{"formula": "ZnTe", "sg": "F-43m", "case": "P on Zn's site, charge +1, no free-carrier scattering, 1e20 defects/cm³", "xc": "PBEsol (partly with r2SCAN force constants) + T-matrix and Boltzmann transport", "remark": "the same calculation in r2SCAN missed its lab check on dopants that give free carriers; the defect's scattering is probably a little low; from a small supercell, whose images affect the defect strongly", "drop in κ_lat at room temperature [%]": 65, "additional thermal resistivity at room temperature [m K/kW]": 86}
{"formula": "an O vacancy near the interface of SiO2 on Si(110)", "case": "0.1 Å into the Si from interface 1, total charge 0, reaction: Si-Si + H2 → Si-H + H-Si", "xc": "RPBE", "remark": "one path at one site in one model; not checked against measurements", "initial-state energy relative to the isolated neutral site and gas-phase H2 [eV]": 0.34, "saddle-point energy relative to the neutral site and H2 at infinite separation [eV]": 2.54, "ΔEFS vs. neutral site + H2(g) [eV]": 0.24}
{"formula": "tetragonal Al3Os2", "sg": "I4/mmm, no. 139", "case": "freestanding 0.71-nm-thick (001)-oriented thin film, 5-atomic-layer slab, both surfaces Al-terminated, unrelaxed spacing of 1.26 Å to the subsurface Os layer, T = 300 K, transport along [010]", "xc": "RPBE on rescaled r2SCAN geometries", "remark": "not checked against measurements", "Sharvin conductance per unit width [G₀/nm]": 4.50, "ballistic conductance per unit cross-sectional area [×10¹⁵ S/m²]": 0.487, "area-normalized ballistic conductance relative to bulk": 0.907, "σ/σ_bulk in the constant relaxation time approximation with τ = τ_bulk": 0.997}
{"formula": "amorphous In-Ga oxide (In:Ga = 2:1)", "case": "O atom (bonded to 3 In at 2.05 to 2.14 Å), defect-free, quenched sample 7", "xc": "HSE06 on r2SCAN geometries", "remark": "such values missed their lab check; a learned potential made the glass", "¹⁷O C_Q [MHz]": 5.11}
{"formula": "a-InGaZnO4 (cooling rate 3 K/ps)", "case": "O atom (bonded to 1 In, 1 Ga and 1 Zn at 1.82 to 2.07 Å) (the lower in coupling of 2 such), defect-free quenched configuration #6", "xc": "HSE06 on r2SCAN geometries", "remark": "such values missed their lab check; a learned potential made the glass", "¹⁷O C_Q [MHz]": 4.95}
{"formula": "GaN(000-1) with adsorbed H", "case": "reaction GaCl(g) + H* → GaHCl* (insertion in a surface bond) at a surface N atom, three-quarters of the surface atoms H-terminated, A = 1.05 nm² per cell", "xc": "RPBE//r2SCAN+rVV10", "remark": "not checked against measurements", "precursor-state adsorption energy before reaction (negative = bound) [eV]": -0.67, "energy of the product relative to the separated reactants [eV]": 0.01}
{"formula": "Si2H6 on Si-terminated tetragonal MoSi2(112) with 2.4 (CH3)3CN nm⁻² preadsorbed", "case": "slab cell with a surface area of 1.65 nm²", "xc": "optB88-vdW//rev-vdW-DF2", "remark": "the same calculation in rev-vdW-DF2 missed its lab check on clean surfaces; the clean surface's cell may differ in width", "coverage-induced change in adsorption energy from the clean surface (positive if weaker) [eV]": 0.00}
{"formula": "zinc blende InP", "sg": "F-43m, no. 216", "case": "Cr(In) center, N↑ − N↓ equivalent to 3 μB at q = 0 and 4 μB at q = -1", "xc": "r2SCAN meta-GGA", "remark": "such energies were too low in their lab check", "E_abs for electron photoemission to the conduction band from q = -1 (vertical) [eV]": 0.34, "vertical emission energy for radiative hole capture at charge state -1 [eV]": 0.69, "optical ionization energy (vertical) for hole detrapping from charge 0 [eV]": 1.01}
{"formula": "2H-WSe2 (P63/mmc) substitutionally doped with carbon to 6.7×10²⁰ cm⁻³ (2.08% of the selenium sites)", "case": "layered crystal in bulk form, neutral dopant superlattice, r2SCAN+rVV10 cell parameters of the undoped host, SOC excluded", "xc": "TASK on r2SCAN+rVV10 geometries", "remark": "not checked against measurements; one dopant per cell can't show mixed charge states", "free-carrier-to-dopant ratio n_free/N_dop (carriers in host bands)": 0.00}
{"formula": "cubic Mo", "sg": "Im-3m, no. 229", "case": "Zn randomly substituted for Mo, c = 3.0/100 per lattice site, no phonons, direction-averaged", "xc": "LDA + Kubo-Greenwood on PBEsol geometries", "electrical resistivity in the T → 0 limit [μΩ·cm]": 19.1, "concentration-normalised residual resistivity of the defects [μΩ cm per % of sites]": 6.4}
{"formula": "beta-Ga2O3", "sg": "C2/m, no. 12", "case": "(Ca(Ga) + Be(Ga)) complex, lowest-energy configuration for each charge state", "xc": "HSE06 hybrid DFT", "remark": "the pair may not be bound; not checked against measurements", "change in charged-state formation energy at EF = VBM, q = -2, hydrostatic ΔV/V = -1.5% [meV]": 98, "change in charged-state formation energy at EF = VBM, q = -2, hydrostatic ΔV/V = +1.5% [meV]": -105, "formation enthalpy change of the defect in charge state -2 with -2% equibiaxial strain in the (001) plane, Fermi energy at the valence-band edge [meV]": 220, "formation enthalpy change of the defect in charge state -2 with +2% equibiaxial strain in the (001) plane, Fermi energy at the valence-band edge [meV]": -466, "change in defect formation energy at -1% strain under uniaxial stress along [100], charge state -2, Fermi level at the VBM [meV]": 39, "change in defect formation energy at +1% strain under uniaxial stress along [100], charge state -2, Fermi level at the VBM [meV]": -45}
{"formula": "otherwise bare Si(001) 2×1 surface whose outermost layer is Ge", "case": "reaction AsH* → As* + H* (decomposition of an adsorbed fragment; the group's H moves to a surface Ge atom that is two bonds from its site) bridging the two atoms of one dimer (Ge and Ge), A_cell = 2.36 nm²", "xc": "HSE06-D3(BJ)//r2SCAN+rVV10", "remark": "r2SCAN+rVV10 missed its lab check on barriers; the path was followed in a higher electronic state", "reaction barrier [eV]": 1.13, "activation barrier for the reverse reaction [eV]": 0.78}
{"formula": "a-In–Ga–Zn–O with cation ratio In:Ga:Zn = 2:3:1", "case": "O atom (bonded to 2 In, 1 Ga and 1 Zn; 3.39 Å from the defect) at interstitial H (charge -1; as H on metal; nearest metals Zn at 1.6 Å, Ga at 1.7 Å, Ga at 3.2 Å, Ga at 3.5 Å and Zn at 3.6 Å)", "xc": "HSE06 on r2SCAN geometries", "remark": "such values missed their lab check; a learned potential made the glass; usually not the lowest form at this charge", "¹⁷O C_Q [MHz]": 2.91}
{"formula": "H at an interstitial site in amorphous In-Ga-Sn oxide (In:Ga:Sn = 1:1:1 at. ratio)", "case": "avg. over sites", "xc": "r2SCAN + transition-state theory", "remark": "a learned potential made the glass; not checked against measurements; in r2SCAN it would probably ionise first at some sites", "base-10 logarithm of the transition-state-theory rate (per second) of the lowest-barrier H hop between metal neighbors, q = -1, 100 °C": 4.6, "base-10 logarithm of the transition-state-theory rate (per second) of the lowest-barrier H hop between metal neighbors, q = -1, 250 °C": 7.1, "base-10 logarithm of the transition-state-theory rate (per second) of the lowest-barrier H hop between metal neighbors, q = -1, 400 °C": 8.5}
{"formula": "bixbyite Y2O3", "case": "(Zr(Y) + F(O)) complex, charge +1, spin 1/2, on the Y site with 6 O at a mean 2.28 Å, about C1 symmetry, nucleus: F with 3 Y at 2.29 to 2.42 Å, part of the defect, 2.81 Å from the atom with the most spin", "xc": "r2SCAN on HSE06 geometries", "Voronoi spin population of the atom [electrons]": 0.021}
{"formula": "gaseous CoGa2(C5H10O2)2(tBu)4 (C5H10O2 has SMILES CC(C)(C[O-])C[O-])", "case": "of the crystal in space group P-1, Z = 3 (primitive cell), ordered model of a disordered structure", "xc": "r2SCAN on an unrelaxed geometry taken from a crystal", "energy of the S = 1/2 state relative to the S = 3/2 state [kJ mol⁻¹]": 17, "energy of the S = 5/2 state relative to the S = 3/2 state [kJ mol⁻¹]": 423}
{"formula": "transition state of the gas-phase silylation MoCp2Cl2 + SiH4 → Mo(SiH3)CpCl2 + CpH", "case": "on the singlet potential energy surface", "xc": "ωB97X-D3(BJ)", "absolute value of the imaginary frequency [1/cm]": 671, "r(Mo–H) for the extra bond linking the two reactants [Å]": 1.69, "Mayer bond order of the additional Mo–H bond between the two reactants": 0.49, "r(C–Si) for the extra bond linking the two reactants [Å]": 2.74, "Mayer bond order of the additional C–Si bond between the two reactants": 0.14, "net charge of the first reactant fragment from Hirshfeld population analysis [e]": 0.14}
{"formula": "CH3N adsorbed on Al/Cu-terminated θ-CuAl2(101)", "xc": "rev-vdW-DF2", "remark": "this method missed its lab check", "formation energy (gas-phase references: CH4, NH3, H2) [eV]": 0.24}
{"formula": "bare Re(0001)", "case": "reaction H2O → OH* + H* (dissociative adsorption), 1.05 nm² cell", "xc": "r2SCAN+rVV10", "d(H–O) at the TS (bond cleaved) [Å]": 1.38, "lower limit of the transition-state imaginary frequency [1/cm]": 1292}
{"formula": "the aqueous conversion of [Fe(C2H8N2)3]³⁺ (octahedral, doublet, ligand bound by 6 amine N) to [Fe(C2H8N2)3]³⁺ (octahedral, sextet, ligand bound by 6 amine N)", "case": "ligand, in any protonation state: ethylenediamine", "xc": "r2SCAN-D4/SMD//B3LYP-D4 with no outer waters", "remark": "not checked against measurements", "standard free energy change ΔG° at 25 °C [kJ mol⁻¹]": 35.7}
{"formula": "B atom replacing Si at the coincident-lattice interface between tetragonal MoSi2(110) and the Si-terminated (111) face of 3C-SiC", "case": "substitutional solute on the Si sublattice at 1.0 Å from the interfacial plane, 0.71 nm² per solute, 4:9 supercell matching, rotation 0.1°, in-plane strain in SiC of -2% and -2.3%", "xc": "r2SCAN meta-GGA", "remark": "not checked against measurements; an idealized interface, with no sites tried inside the SiC", "solute segregation energy, referenced to a substitutional site in bulk MoSi2 (negative values favour segregation) [eV]": -0.03}
{"formula": "cubic Cu", "sg": "Fm-3m, no. 225", "case": "cleavage along a (100) plane doped with Ni at Cu sites, Γ_Ni = 3.92 nm⁻² (1 per 4 primitive 2D cells), cell charge q = 0, cleaved between atomic planes spaced by 1.79 Å", "xc": "RPBE on rescaled r2SCAN geometries", "remark": "not checked against measurements", "change in the work of rigid separation from the pure host value, per nickel atom [eV]": 0.37, "rigid-block cohesive strength estimated at the separation of maximum traction in r2SCAN [GPa]": 19.7, "relative shift of the maximum traction from the pure-crystal value, estimated at the opening of maximum traction in r2SCAN [%]": 8.1}
{"formula": "2H-AlN", "case": "(H(i) + Sc(Al)) complex, spin state with total moment 0 μB for defect charge +1 and 1 μB for defect charge 0, metastable form of the defect at charge +1", "xc": "HISS", "remark": "one charge is never the lowest (negative U); such values missed their lab check", "vertical emission energy for recombination of a conduction band electron with the defect in charge state +1 [eV]": 0.74, "E_abs for electron photoemission to the conduction band from q = 0 (vertical) [eV]": 6.26, "vertical emission energy for radiative hole capture at charge state 0 [eV]": 0.36, "optical ionization energy (vertical) for hole detrapping from charge +1 [eV]": 5.87}
{"formula": "beta-Si3N4", "case": "(C(Si) + B(Si)) complex, spin state with total moment 2 μB for defect charge +1 and 1 μB for defect charge 0, metastable form of the defect at charge +1", "xc": "r2SCAN meta-GGA", "remark": "one charge would lose its carrier to a band; such values missed their lab check", "effective harmonic phonon energy of the q = +1 potential energy curve in the +1/0 configuration coordinate diagram [meV]": 44, "relaxation energy in charge state 0, from the equilibrium geometry of charge state +1 [eV]": 0.77, "SHR in charge state 0, from the geometry of charge state +1": 10, "effective harmonic phonon energy of the q = 0 potential energy curve in the +1/0 configuration coordinate diagram [meV]": 66, "PL FWHM (0 K, electron capture, initial charge +1) [eV]": 0.63}